Calculated properties

## (0001) surface of β-Si3N4 with NH2 and NH coverages of 6.0 and 6.0 nm⁻², N atom (in NH; bonded to H, and to N and Si of the surface) of reacted NH (turned into H3N2 (with NH2 from the slab, on Si)), coverage 0.67 per nm²
HSE06 ΔSCF on r2SCAN+rVV10 geometries results
remark: its lab check passed, but had no case like this; other products may be lower
core-level N 1s binding energy (from the vacuum level of the adsorbate-free surface, calibrated to one measured line): 402.73 eV
core-level N 1s binding-energy shift (relative to the substrate's own line): 2.30 eV

## amorphous InGaZnO4, O atom (bonded to 2 In and 1 Ga; 3.50 Å from the defect) at interstitial H (charge -1; as a hydroxyl; nearest metals Ga at 2.4 Å, Ga at 2.4 Å, Zn at 2.6 Å, Zn at 3.1 Å and Zn at 3.1 Å)
HSE06 on r2SCAN geometries results
remark: such values missed their lab check; a learned potential made the glass; metals trap two of the electrons, and in HSE06 such forms are almost never as stable as charge +1; includes a lasting rearrangement of the glass
quadrupole coupling C_Q of ¹⁷O: 5.27 MHz